First-principles data

ωB97X-D3(BJ) gives gaseous Mn(EtCp)⁻ (sextet, anion of: (ethylcyclopentadienyl)manganese) a shortest Mn-C distance (center to ligand) of 2.750 Å and a longest Mn-C distance (center to ligand) of 2.768 Å.
PBE0-D3(BJ) predicts that gaseous MnCp(C2H4)(CO)2 has a shortest Mn-C distance (centre to ligand) of 1.763 Å, a longest Mn-C distance (centre to ligand) of 2.160 Å, an intrinsic atomic orbital charge on the central Mn of 0.65 e and a Bader charge on the central Mn of 0.95 e.
ωB97X-D3(BJ) gives gaseous Mn(CO)3 (name: tricarbonylmanganese) a shortest Mn-C distance (center to ligand) of 1.887 Å, a longest Mn-C distance (center to ligand) of 1.963 Å, a smallest C-Mn-C angle of 100 degrees and a largest C-Mn-C angle of 160 degrees.
ωB97X-D3(BJ) gives gaseous Mn(EtCp)⁺ (sextet, cation of: (ethylcyclopentadienyl)manganese) a shortest Mn-C distance (center to ligand) of 2.247 Å and a longest Mn-C distance (center to ligand) of 2.276 Å.
ωB97X-D3(BJ) predicts that gaseous Mn(EtCp)2⁺ (triplet, cation of: bis(ethylcyclopentadienyl)manganese) has a shortest Mn-C distance (center to ligand) of 2.081 Å, a longest Mn-C distance (center to ligand) of 2.174 Å and a EtCp-Mn-EtCp angle of 179 degrees.
ωB97X-D3(BJ) predicts that gaseous Mn(MeCp)(CO)⁻ (quartet, anion of: carbonyl(methylcyclopentadienyl)manganese) has a shortest Mn-C distance (center to ligand) of 1.780 Å, a longest Mn-C distance (center to ligand) of 2.526 Å and a C-Mn-MeCp angle of 153 degrees.
ωB97X-D3(BJ) predicts that gaseous Mn(MeCp)(CO)2 (name: dicarbonyl(methylcyclopentadienyl)manganese) (remark: a ground state's spin is unsure) has a shortest Mn-C distance (center to ligand) of 1.844 Å, a longest Mn-C distance (center to ligand) of 2.186 Å, a C-Mn-C angle of 104 degrees, a smallest C-Mn-MeCp angle of 128 degrees and a largest C-Mn-MeCp angle of 129 degrees.
PBE0-D3(BJ) predicts that gaseous MnCp(CO)2(N2) has a shortest Mn-C distance (centre to ligand) of 1.779 Å, a longest Mn-C distance (centre to ligand) of 2.145 Å, a Mn-N distance (centre to ligand) of 1.845 Å, an intrinsic atomic orbital charge on the central Mn of 0.59 e and a Bader charge on the central Mn of 0.99 e.
PBE0-D3(BJ) predicts that gaseous MnCp(CO)2(NMe3) has a shortest Mn-C distance (centre to ligand) of 1.758 Å, a longest Mn-C distance (centre to ligand) of 2.170 Å, a Mn-N distance (centre to ligand) of 2.137 Å, an intrinsic atomic orbital charge on the central Mn of 0.61 e and a Bader charge on the central Mn of 0.97 e.
PBE0-D3(BJ) predicts that gaseous MnCp(CO)2(NCMe) (NCMe: acetonitrile) has a shortest Mn-C distance (centre to ligand) of 1.768 Å, a longest Mn-C distance (centre to ligand) of 2.155 Å, a Mn-N distance (centre to ligand) of 1.901 Å, an intrinsic atomic orbital charge on the central Mn of 0.62 e and a Bader charge on the central Mn of 1.01 e.